Calculated properties

| Crystal | Space group | System | observed | Functional | Remark | Result |
|---|---|---|---|---|---|---|
| CsCdInBr2Cl4 | C2, no. 5 | using the CsZnInBr2Cl4 cell parameters | - | r2SCAN meta-GGA | without LO-TO splitting | highest optical phonon frequency at Γ 270 cm-1 |
| AgGaP2Se2S4 | P1, no. 1 | - | - | PET-OMat-S+D3(BJ) (machine-learned potential) | - | Voigt–Reuss–Hill shear modulus 13.75 GPa; Hill-averaged Young's modulus 35.53 GPa; largest normal-mode wavenumber at the simulation cell's Brillouin-zone center 534.8 cm-1; mixing energy relative to AgGaP2S6 and AgGaP2Se6 in the C2 structure 2.886 meV atom⁻¹; Poisson's ratio from the Hill-averaged bulk and shear moduli 0.293 |
| Y2Fe2Ga | Immm, no. 71 | using the Y2Ru2Ga cell parameters | - | r2SCAN meta-GGA | - | lowest optical phonon frequency at Γ (imaginary shown as negative) 99.86 cm-1 |
| ordered Sc2In0.5Al0.5 | P-6m2, no. 187 | - | - | BEEF-vdW | without LO-TO splitting | highest optical phonon frequency at Γ 276 cm-1 |
| ordered In0.5Al0.5Te | Cm, no. 8 | - | - | HSE06 hybrid DFT | - | calculated energy gap 0.79 eV |
| Cd2MgSeTe2 | Cm | - | - | r2SCAN meta-GGA | - | atomic volume 32.4 Å³ per atom |
| Na2RhO2F | P-3m1, no. 164 | - | - | GGA-PBEsol | - | Voigt–Reuss–Hill shear modulus 58.41 GPa; Hill-averaged Young's modulus 146.6 GPa; elastic modulus C11 216.7 GPa; elastic modulus C12 66.50 GPa; elastic modulus C13 54.58 GPa |
| LuCoH6 | R-3m | - | - | r2SCAN meta-GGA | - | lowest optical phonon frequency at Γ (imaginary shown as negative) 73.16 cm-1; average high-frequency dielectric constant 7.336; long-wavelength refractive index n∞ averaged over polarisation directions 2.709; birefringence Δn (ne − no) 0.136 |
| Ag2HgSnS3Se | Cm | - | - | GGA-PBEsol | - | atomic volume 24.7 Å³ per atom |
| ZrRuCoSi2 | I-4m2, no. 119 | - | - | SevenNet-0 (machine-learned potential) | - | bulk modulus K 179 GPa |
| Mg2SiO4 (magnesium orthosilicate) | I-42d, no. 122 | at a pressure of 3 GPa | Mg2SiO4 (forsterite) at ambient pressure: refractive index = 1.67 (at 589 nm, single value for birefringent crystal); Mg2SiO4 (forsterite, Pnma) at ambient pressure: size of the birefringence = 0.035 (at 589 nm) | r2SCAN meta-GGA | - | lowest optical phonon frequency at Γ (imaginary shown as negative) 144.8 cm-1; average high-frequency dielectric constant 2.679; long-wavelength refractive index n∞ averaged over polarisation directions 1.637; birefringence Δn (ne − no) -0.016 |
| Mg4RhNi | I422, no. 97 | - | - | r2SCAN meta-GGA | doubtful | electronic DOS in a window of about ±0.2 eV centered on the Fermi energy 0.440 states/eV per atom |